First-principles data

Al5Nb3O12 (space group Cmcm) by HSE → calculated band gap 2.0 eV
ZnTh6S4 (space group Cmcm) by r²SCAN → ratio of the second-greatest to the greatest of the three principal plasma energies 0.67, share of sunlight that a flat surface absorbs 36 %, transmittance of daylight through a film 10 nm thick 37 %, plasmonic quality −ε1/ε2 at 633 nm 0.73, reflectance at 633 nm 66 %, contrast of the reflectance between polarisations at 633 nm 4 points
Nb2VO3 (space group P4/mmm) by r2SCAN+U, with independent particles → film's extinction coefficient k at 365 nm 2.05, film's refractive index n at 365 nm 2.08
K2NaSbSeS3 (space group Pnma) by r2SCAN, of the electrons alone, at long wavelengths → birefringence 0.076, refractive index 2.000
CsPbAs (space group P6_3mc) by HSE → calculated least direct gap 0.89 eV
TaBe3 (space group R-3m) by r²SCAN → shear modulus 152 GPa, Young's modulus 351 GPa
AgAlTeSe (space group I2_12_12_1) by r2SCAN+rVV10 → bulk modulus 53 GPa
In3GaO6(21-31) surface (space group R-3) by r²SCAN → ionization energy 6.2 eV